* initially bare Cu(111), after adsorbing 18.2 Br per nm², 0.66 nm² cell: RPBE//r2SCAN+rVV10 (remark: a rebuilt layer, which a real surface needn't reach; r2SCAN+rVV10 missed its lab check on level shifts) work function 5.68 eV, change in work function from the unmodified surface 1.02 eV
* pristine rhodium (111) substrate, surface Rh atom (bonded to 9 Rh, and to P and Cl of the adsorbate; 0.2 Å above the adsorbate-free surface's top heavy atom) beside reacted PCl3 (split into P (on Rh) and 3 × Cl (on Rh)), coverage 1.01 per nm²: RPBE ΔSCF on r2SCAN+rVV10 geometries (remark: its lab check passed, but had no case like this; other products may be lower) core-level Rh 3d5/2 binding energy (from the Fermi level, calibrated to one measured line) 306.98 eV, core-level Rh 3d5/2 binding-energy shift (relative to the substrate's own line) -0.24 eV
* a-Si<sub>3</sub>N<sub>4</sub> slab terminated by NH<sub>2</sub> (4.3 nm⁻²) and NH (4.3 nm⁻²), reaction [C5H7O2]* + Ru(EtCp)(NC4H4) → EtCp* + [C5H7O2]Ru(NC4H4) (Ru(EtCp)(NC4H4) = (ethylcyclopentadienyl)(pyrrolyl)ruthenium) at a full inhibitor layer of acetylacetone (enol) (bound by Hacac + NH2* → C5H7O2* + NH3; 3.4 per nm²), less one molecule per cell,, 1.16 nm² cell, gas at 10 Pa: transition-state theory on ωB97M-V//r2SCAN+rVV10 (remark: not checked against measurements; from a constrained structure, not a true saddle; its edge-sharing tetrahedra may be unusually reactive; one patch of a glass that a learned potential made; the final products' energy is unknown; the slab has a lower form; with estimated vibrations) log10 of the net rate per site in s⁻¹, ignoring competing reactions (150 °C) -69.9, log10 of the net rate per site in s⁻¹, ignoring competing reactions (250 °C) -56.9, log10 of the net rate per site in s⁻¹, ignoring competing reactions (350 °C) -48.0
* non-crystalline In–Ga–Zn oxide with [In]:[Ga]:[Zn] = 1:4:1, O atom (bonded to 2 In and 1 Ga at 1.86 to 2.15 Å), defect-free, quenched sample 1: HSE06 on r2SCAN geometries (remark: such values missed their lab check; a learned potential made the glass) quadrupole coupling C_Q of ¹⁷O 5.29 MHz
* α-cristobalite SiO<sub>2</sub> (101) with silanol number α<sub>OH</sub> = 4.9 nm⁻² (single silanols), C atom (in C12H29HfO4; bonded to H, O and 2 C; C-O 1.43 Å, C-C 1.52 Å; one of 3 alike) of reacted Hf(OiPr)4 (turned into C12H29HfO4 (with H from the slab, on O)), coverage 0.61 per nm²: HSE06 ΔSCF on r2SCAN+rVV10 geometries (remark: not checked against measurements; other products may be lower) core-level C 1s binding-energy shift (relative to C bonded to H, O and 2 C in gaseous Hf(OiPr)4) -0.37 eV
* vitreous HfSiO<sub>4</sub>, reaction Hf-O + H2 → Hf-H + H-O of one molecule with one Hf-O bond, at one 2.24 Å bond picked as typical, with the attacked Hf bonded to 6 O, and the leaving O to 1 Si and 2 Hf at angles of 104° and 127° to the bond: PBE0-D3(BJ) on r2SCAN+rVV10 geometries (remark: barely checked against measurements; a learned potential made the glass; probably about 0.2 eV too low, to judge by coupled cluster on molecules; the search is unsure in glasses with a metal; the attacked bond doesn't fully break) transition-state energy (relative to the free gas and the empty glass) 2.00 eV, activation barrier (from the molecule's lowest state beside the bond) 2.10 eV
* single N-for-O substitution in an amorphous oxide with cation composition In:Ga:Zn = 3:2:1, at an O site originally bonded to In at 2.08 Å, In at 2.13 Å, In at 2.27 Å: r2SCAN meta-GGA (remark: a learned potential made the glass; not checked against measurements, and a related check on crystals missed; the RPA puts such levels lower in energy; one site in one model) transition level below conduction band (+1/-1) 0.66 eV
* aqueous-phase ligand exchange equilibrium [Ga(H<sub>2</sub>O)<sub>6</sub>]³⁺ + NH<sub>3</sub> ⇄ [Ga(NH<sub>3</sub>)(H<sub>2</sub>O)<sub>5</sub>]³⁺ + H<sub>2</sub>O: r2SCAN-D4/SMD//B3LYP-D4 with no outer waters (remark: the same calculation in ωB97M-V/SMD missed its lab check; the method's mean absolute error on like measurements is 8.8 log units) log10 of the binding constant at 25 °C 7.8
* amorphous-phase InGaZnO<sub>4</sub>, O atom (bonded to 1 In and 2 Ga; 3.28 Å from the defect) at an O vacancy (charge +2; the missing O was bonded to 1 Ga and 3 Zn; nearest metals Zn at 2.1 Å, Zn at 2.1 Å, Ga at 2.1 Å, Zn at 2.3 Å and Ga at 3.1 Å): r2SCAN meta-GGA (remark: such values missed their lab check; a learned potential made the glass) quadrupole coupling C_Q of ¹⁷O 4.02 MHz, field-gradient asymmetry η 0.62
* clean (110) surface of molybdenum, reaction MoO2Cl2 → MoOCl2* + O* at a full inhibitor layer of methanesulfonic acid (bound by MeSO3H → CH3SO3* + ½ H2; 5.9 per nm²), 1.54 nm² cell: optB88-vdW//r2SCAN+rVV10 (remark: not checked against measurements; includes a rearrangement of the surface; the inhibitors move aside, over an unknown barrier) reaction energy (from the separated reactants to the adsorbed products) -0.40 eV
* monoclinic gallium oxide, Al<sub>Ga</sub>, tetrahedral Ga site, neutral, 1e20 defects/cm³: PBEsol (partly with r2SCAN force constants) + T-matrix and Boltzmann transport (remark: the same calculation in r2SCAN missed its lab check; the longest shear waves are probably too slow) mean phonon-defect scattering rate from the mass change alone (1 THz) 0.033 ns⁻¹
* polar orthorhombic (Pca21) ZrO<sub>2</sub> with Y on 6.25% of the cation sites and compensating vacancies on 1.56% of the O sites, with the dopants filling adjacent cation planes in turn, normal to the polar phase's b axis, stress-free, Zr30Y2O63 cell, uniform polarization reversal with oxygen crossing the cation planes, through Pbcm: r2SCAN meta-GGA (remark: not checked against measurements) switching barrier 144.7 meV per formula unit, energy of the reversed state relative to the start, with the dopants left in place -0.1 meV per formula unit, spontaneous polarization (half the charge switched along c) 67.9 μC/cm²